First-principles data

| compound | space group | method | ΔE_f [eV/atom] |
|---|---|---|---|
| Si3B4 | P-1, #2 | r2SCAN | 0.01 |